SnAuMn<sub>3</sub>Mg (R3m)
functional: r2SCAN meta-GGA
remark: not the ground state; doubtful: a missing or small moment may come from starting with too little spin, or none
formation energy from the elements: 0.49 eV per atom

In<sub>4</sub>BSb<sub>5</sub> (Imm2)
functional: PET-OMAD-S (machine-learned potential)
formation energy from the elements: 0.11 eV per atom